DFT results

Crystal, Theory, Remark, Barrier height ΦBn [eV], Barrier height ΦBp [eV]
Hf(0001)/ML GaS contact, r2SCAN+rVV10 with HSE06 band edges, "the sheet didn't stay whole; this method failed a lab check: a barrier's change between two contacts, against spectra", 1.51, 1.77